We ran PBE on Al3Ga2AsSb4(100) (#44) (4.3 Å thin film) and found that its mean nearest-neighbour (NN) spacing is 2.589 angstrom, its height difference between the highest and lowest nuclei in the film is 3.419 angstrom and its smallest interatomic separation is 2.421 angstrom. We ran PBE on TaScGe4(110) (#22) (6.7 Å thin film) and found that its mean nearest-neighbour (NN) spacing is 2.594 angstrom, its height difference between the highest and lowest nuclei in the film is 6.293 angstrom and its smallest interatomic separation is 2.545 angstrom. When Al4N3F3(100) (#5) (16.4 Å thin film) is calculated with PBE, the mean nearest-neighbour (NN) spacing is 1.870 angstrom, the height difference between the highest and lowest nuclei in the film is 15.70 angstrom and the smallest interatomic separation is 1.800 angstrom. When ZrHgS3(11-20) (#167) (9.9 Å thin film) is calculated with PBEsol, the mean nearest-neighbour (NN) spacing is 2.407 angstrom, the height difference between the highest and lowest nuclei in the film is 9.013 angstrom and the smallest interatomic separation is 2.361 angstrom. When ordered Ga0.6Al0.4Sb(11-20) (#160) (6.6 Å thin film) is calculated with PBE, the mean nearest-neighbour (NN) spacing is 2.685 angstrom, the height difference between the highest and lowest nuclei in the film is 4.922 angstrom and the smallest interatomic separation is 2.670 angstrom. When a (001)-oriented film of Co2MoB4 (t ≈ 12 Å, outermost Co atoms replaced with Ni) is calculated with PBEsol, the mean nearest-neighbour (NN) spacing is 1.920 angstrom, the vertical distance between the top and bottom atoms is 10.64 angstrom and the nearest-neighbor distance between a substituted site and the rest of the film is 1.987 angstrom. We ran PBE on the (010) facet of Sr2CuO3 (distrontium copper trioxide) (#71) (8.0 Å thin film) and found that its mean nearest-neighbour (NN) spacing is 2.117 angstrom, its height difference between the highest and lowest nuclei in the film is 6.338 angstrom and its smallest interatomic separation is 1.901 angstrom. We ran PBE on a (100)-oriented film of ZnSrPF (t ≈ 8 Å, outermost Zn atoms replaced with Mg) and found that its mean nearest-neighbour (NN) spacing is 2.411 angstrom, its vertical distance between the top and bottom atoms is 6.371 angstrom and its nearest-neighbor distance between a substituted site and the rest of the film is 2.409 angstrom. We ran PBEsol on the (010) surface of CdCrTe2 (R3m) (6.7 Å film) and found that its mean nearest-neighbour (NN) spacing is 2.661 angstrom, its height difference between the highest and lowest nuclei in the film is 5.167 angstrom and its smallest interatomic separation is 2.615 angstrom. When α-NaFeO2-type potassium bismuth disulfide(11-20) (12.3 Å thin film) is calculated with PBEsol, the mean nearest-neighbour (NN) spacing is 2.742 angstrom, the height difference between the highest and lowest nuclei in the film is 10.81 angstrom and the smallest interatomic separation is 2.568 angstrom. When Au3K2(100) (#71) (4.8 Å thin film) is calculated with PBEsol, the mean nearest-neighbour (NN) spacing is 2.993 angstrom, the height difference between the highest and lowest nuclei in the film is 3.437 angstrom and the smallest interatomic separation is 2.687 angstrom. When Bi2Nb3Ti3(10-10) (#155) (6.5 Å thin film) is calculated with PBEsol, the mean nearest-neighbour (NN) spacing is 2.723 angstrom, the height difference between the highest and lowest nuclei in the film is 5.031 angstrom and the smallest interatomic separation is 2.600 angstrom.